First-principles data

At the DFT-r2SCAN level, CsCdCO3H (space group P-6m2) shows an electron band mass of 0.36 m_0.
At the HLE17 level, SrO2 (space group Pnma) (+1.5% biaxial strain in the (010) plane) (remark: doubtful: the k-points may have missed a band edge, or a crossing of bands) shows an electron band mass of 1.39 m_0.
According to DFT-HSE06, KNaBeGeI6 (space group R3) has an electron band mass of 1.14 m_0.
According to mBJ, Hf2GeSiO8 (space group P-4m2) ((001) biaxial strain, ε = +0.5%) has an electron band mass of 0.70 m_0.
At the WC level, ScNbO4 (space group I41/amd) shows an electron band mass of 0.98 m_0.
At the DFT-r2SCAN level, Pb3Be2S5 (space group C2/m) shows an electron band mass of 0.27 m_0.
According to optB86b-vdW, Ag2AlBiO4 (space group P2/m) has an electron band mass of 0.66 m_0.
According to DFT-HSE06, CaSnC2O6 (space group R-3) (+3% biaxial strain in (0001), no Poisson relaxation) (remark: doubtful) has an electron band mass of 1.25 m_0.